At the hybrid DFT (HSE06) level, the (001) facet of orthorhombic SrBiAs [Cmcm] (4.3 Å slab) shows a work function Φ of 4.12 eV.
According to DFT (r2SCAN), the (010) surface of Ca3Zn4 [Immm] (8.8 Å film) has a work function Φ of 3.12 eV.
At the HISS level, the neutral zirconium vacancy (6-fold site) in trigonal Hf2Zr3N4 [P-3m1] (36-atom host supercell) shows a DOS near E_F (about ±0.4 eV) of 0.250 states/eV per atom.
At the GAM level, a two-dimensional structure of rhombohedral ordered Hf0.25Zr0.75Se2 [R-3m] (3-layer stack) shows a conduction-band effective mass of 0.36 m₀.
According to hybrid DFT (HSE06), Rb5AgAs2 [R-3m] has an average volume per atom of 37.0 A^3/atom.
According to hybrid DFT (HSE06), Pb5SSe2Te2 [Immm] has a computed electronic band gap of 0.74 eV.
At the DFT (r2SCAN) level, the (100) facet of orthorhombic AcBr2I [Cmcm] (9.6 Å slab) shows a surface energy σ of 0.32 J m-2.
At the DFT (PBEsol) level, rhombohedral Sb4Te3 [R-3m] shows an average volume per atom of 30.9 A^3/atom.